Calculated properties

Compound  Space group  Case  Theory  Result
CuNi2Pd3Te4  Cm  no spin  r2SCAN meta-GGA  bulk modulus K 95 GPa
tetragonal LiTlO$_2$  P4$_1$2$_1$2, No. 92  -  r2SCAN meta-GGA  mean atomic volume 14.3 Å³/atom
orthorhombic KNaNiF$_5$  Pmmm, No. 47  -  r2SCAN+U  largest atomic magnetic moment 0.90 μ_B; magnetization 0.00 T; min(E$_{non}$-FM) − E$_{FM}$ -89 meV per magnetic atom
orthorhombic CoNi$_5$In$_2$  Amm2, No. 38  double counting: fixed, kelvin: 600  PBEsol+DMFT at 600 K with a fixed double counting  share of the density of states projected onto magnetic ions at the poorer gap edge in dynamical mean-field theory (0 if there is no gap or a wide band sets it) 0.0 %
tetragonal AgUF$_6$  P4$_2$/mcm, No. 132  -  r2SCAN+U  ρ$_{calc}$ 5.98 g cm⁻³; energy relative to competing phases -57 meV/atom
rhombohedral Ba$_4$Cu$_3$ReO$_{12}$  R$\bar{3}$m, No. 166  -  DFT (PBEsol)  computed smallest direct band-gap energy E$_g$,dir 0.19 eV
tetragonal LaTeBr  P4/nmm, No. 129  -  HSE06 hybrid DFT  computed electronic band gap 1.16 eV
tetragonal CsLiZnCl$_4$  I$\bar{4}$, No. 82  -  DFT (PBE)  ρ$_{calc}$ 2.46 g cm⁻³; energy relative to competing phases 2 meV/atom; E$_{coh}$ per atom 2.97 eV per atom
hexagonal RbAuTe  P6$_3$/mmc, No. 194  -  HSE06 hybrid DFT  computed electronic band gap 0.00 eV
BaSi(BO3)2  C2/c  -  r2SCAN meta-GGA  ρ$_{calc}$ 3.46 g cm⁻³; E$_{coh}$ per atom 6.50 eV per atom
cubic LuMgCo$_4$  F$\bar{4}$3m, No. 216  double counting: fixed, kelvin: 600  PBEsol+DMFT at 600 K with a fixed double counting  share of the density of states projected onto magnetic ions at the poorer gap edge in dynamical mean-field theory (0 if there is no gap or a wide band sets it) 0.0 %; mean long-time local moment on cobalt in dynamical mean-field theory 0.5 μ_B
cubic Cs$_2$NaWBr$_6$  Fm$\bar{3}$m, No. 225  -  r2SCAN+rVV10  formation enthalpy -1.41 eV per atom